First-principles data

| crystal | space group | system | theory | remark | result |
|---|---|---|---|---|---|
| amorphous InGaZnO4 (cooled at 3 K/ps) | - | In atom (bonded to 6 O; 3.65 Å from the defect) at an O vacancy with one H 2.3 Å away (charge -1; as H on metal; the missing O was bonded to 2 In and 1 Ga; the metals nearest to the vacant site are Ga at 1.4 Å, In at 1.8 Å, In at 2.2 Å, Ga at 3.3 Å and Zn at 3.5 Å) | HSE06 on r2SCAN geometries | such values missed their lab check, which had only other elements; a learned potential made the glass; metals trap two of the electrons, and in HSE06 such forms are almost never as stable as charge +1 | ¹¹⁵In NMR quadrupolar coupling parameter C_Q 239 MHz |
| P63mc GaN containing 2.7×10²¹ cm⁻³ of Ti_Ga substitutional defects (6.25% of Ga sites) | - | neutral dopant array, unrelaxed cell (undoped r2SCAN lattice), site symmetry m, SOC off | r2SCAN | not checked against measurements; another form is close in energy, and other methods may prefer it; the band is ill-defined, so it's taken as rigid; dopant states pin the Fermi level, so the carrier count is an estimate | E_F relative to the CB edge 0.644 eV |
| TaSi2 (tantalum disilicide) | P6222 | vacancy-assisted Ir migration, substitutional on the Si site, paired with V_Si | r2SCAN | not checked against measurements | E_b(solute–vacancy), with E_b > 0 for attraction 0.53 eV |
| clean TiO2-terminated (001) surface of tetragonal SrTiO3 | - | etch step ClF3(g) → Cl (on 2 O) + 3 F (each on 1 Ti) (ClF3 breaking its Cl-F bond), in-plane supercell area: 1.21 nm2 | r2SCAN+rVV10 | not checked against measurements | reactant adsorption energy before reaction (negative means binding) -2.37 eV; ΔE from the separated reactants to the product -5.54 eV |
| 3C-SiC crystal (F-43m) with 1.5×10²¹ manganese atoms per cubic centimeter incorporated on 3.12% of its silicon sites | - | periodic neutral impurities, r2SCAN lattice of the undoped host, spin-orbit coupling neglected | HSE06 on r2SCAN geometries | not checked against measurements | VBM shift upon doping, with host-core alignment -0.149 eV; spectral weight retained by the valence band edge 81 %; VBM weight on Mn 2.5 %; difference in valence band edge energy between spin channels (minority minus majority) 0.077 eV |
| dissociation of adsorbed SiH4 into adsorbed SiH3 and H on F-covered, Si-terminated tetragonal MoSi2(112) (16.9 F nm⁻²) | - | periodic surface cell of 1.24 square nanometres | r2SCAN+rVV10//rev-vdW-DF2 | the same calculation in rev-vdW-DF2 missed its lab check on clean surfaces' barriers; the layer has a lower arrangement that the search missed; the surface itself rearranges; the layer rearranges into a higher form than its reference, and a lower one may exist; may include a further rebuilding of the surface | E_TS − E(gas-phase reactant) 1.36 eV; E_TS(covered) − E_TS(clean), both relative to the gas phase 1.19 eV |
| gaseous WO2Br2 | - | name: dibromodioxotungsten | G0W0@ωB97X-D3(BJ)//ωB97X-D3(BJ) | not checked against measurements | BE of occupied level 1 (levels counted from the highest, degeneracies grouped) 11.5 eV; BE of occupied level 2 (levels counted from the highest, degeneracies grouped) 11.6 eV; BE of occupied level 3 (levels counted from the highest, degeneracies grouped) 11.7 eV; BE of occupied level 4 (levels counted from the highest, degeneracies grouped) 12.2 eV; BE of occupied level 5 (levels counted from the highest, degeneracies grouped) 12.2 eV; BE of occupied level 6 (levels counted from the highest, degeneracies grouped) 12.7 eV |
| a shorted capacitor of polar (Pca21) Hf0.5Zr0.5O2 (001) on Ti-ended TiN(111) and under Mo(110) | - | 8 cation planes thick, ordered alloy, rock-salt TiN and bcc Mo strained to fit the film, abrupt single-domain model, polarization counted from cubic fluorite | spin-polarized r2SCAN+rVV10 on geometries relaxed without spin | not checked against measurements | energy difference between polarization states (up minus down) -0.62 J/m² |
| amorphous Ga-Zn-O with Ga:Zn = 1:1 | - | Ga atom (bonded to 4 O; 3.90 Å from the defect) at an O vacancy (charge +2; the missing O was bonded to 2 Ga and 1 Zn; nearest metals Zn at 1.6 Å, Ga at 2.2 Å, Ga at 2.6 Å, Zn at 3.2 Å and Ga at 3.3 Å) | HSE06 on r2SCAN geometries | such values missed their lab check; a learned potential made the glass; includes a lasting rearrangement of the glass; the sign means little, as η is near 1 | ⁷¹Ga quadrupole coupling constant (C_Q) -14.1 MHz |
| defect complex of an oxygen vacancy and an added fluorine atom near the a-ZrO2/a-Al2O3 heterointerface | - | 1.8 Å deep in a-ZrO2, measured from interface 1 | HISS | one site in one model; a lower structure may be missing; not checked against measurements | binding energy of F relative to a free F atom (positive if bound), Fermi level at the VBM of amorphous ZrO2 1.47 eV; detachment energy of fluorine as a free atom when the Fermi level lies at midgap of amorphous ZrO2 4.40 eV |
| w-aluminum nitride | - | pair made of a N vacancy and substitutional Ga on the Al site (VN–GaAl), total magnetization (μB): 0 for q = +3, 1 for q = +2 | DD-r2SCAN + one-dimensional multiphonon theory with HSE06 coupling | other routes probably dominate; the repulsion is overstated; such values missed their lab check badly, and real capture can be far faster | hole capture cross section by direct multiphonon emission at 300 K for the defect in charge state +2 1.2e-21 cm² |
| amorphous In-Ga-Zn oxide (In:Ga:Zn = 1:2:1) | - | O atom (bonded to 2 In, 1 Ga and 1 Zn at 1.94 to 2.30 Å), defect-free, quenched sample 8 | LAK on r2SCAN geometries | such values missed their lab check; a learned potential made the glass | C_Q (e²qQ/h) of ¹⁷O -1.65 MHz |
| the reaction Ru(CH3)Cp(CO)2* → Ru(CH3)Cp(CO)* + CO* on Ru(0001) precovered with 10.1 H per nm² | - | 1.59 nm² cell | RPBE//rev-vdW-DF2 | the search may have missed a lower arrangement of the layer | reaction barrier measured from the adsorbed reactant 0.12 eV; E_TS − E(gas-phase reactant) 0.08 eV; E_TS(covered) − E_TS(clean), both relative to the gas phase 0.51 eV |
| reaction tmm* → CH2C(CH)CH2* + H* on Al-terminated Ni2Al3(10-11) | - | tmm: trimethylenemethane | harmonic transition-state theory on optB88-vdW//rev-vdW-DF2 | the same calculation in rev-vdW-DF2 missed its lab check on barriers | log10 of the forward rate coefficient in s⁻¹ at 200 °C -5.9; log10 of the forward rate coefficient in s⁻¹ at 300 °C -2.6; log10 of the forward rate coefficient in s⁻¹ at 400 °C -0.2; log₁₀(k_−1/s⁻¹), reverse step, per site with θ = 1 for each reacting adsorbate, T = 300 °C -1.4 |
| missing W atom near the interface between an amorphous HfO2 overlayer and monolayer WS2 | - | 3.1 Å into monolayer WS2 from interface 2, site bonded to 6 S | HSE06+D3(BJ) | one site in one model; includes a wider rearrangement of the stack; not converged with the cell's size; this method missed its lab check; includes rebonding | vertical level for charge +3 → +2 above the VBM of monolayer WS2 0.37 eV; reorganization energy in the final charge state, q = +3 → +2 0.01 eV; vertical level for charge +2 → +3 above the VBM of monolayer WS2 -0.33 eV; reorganization energy in the final charge state, q = +2 → +3 0.68 eV; mass-weighted displacement ΔQ between charge states +3 and +2 11.3 amu^½ Å |
| freestanding ZrO2 membrane with (100) faces and 6 cation layers, derived from the polar oIII polymorph (Pca2_1) | - | c-polar, 1×2 surface cell (51 Å²), clean faces, 2 In_Zr + 1 V_O, in the middle of the film | one-shot HSE06 on r2SCAN+rVV10 orbitals and geometries | not checked against measurements; the doped film is only metastable; includes a rearrangement of a face | incorporation energy per In dopant from C-type In2O3, with monoclinic ZrO2 as by-product 0.810 eV per In |